First-principles data

Task: estimate the DFT (PBE) result for monoclinic CoCu₄NiSn₂ (C2/m) (2 + 2 superlattice) (remark: doubtful).
Answer: net moment 0.03 μB per atom

Task: estimate the TPSS result for 2H delafossite AlAuO₂.
Answer: calculated band gap 0.65 eV

Task: estimate the DFT (PBEsol) result for monoclinic Al₂AsIn₂P₂Sb (Pm).
Answer: lattice constant a 7.204 Å, lattice constant b 4.169 Å, lattice constant c 7.218 Å, density 4.409 g/cm³, mean distance to the nearest neighbour 2.479 Å and β of the conventional cell 109.6 °

Q: What does DFT (PBEsol) give for rhombohedral Ag₄Pt (R-3m)?
A: The calculated band gap is 0.00 eV.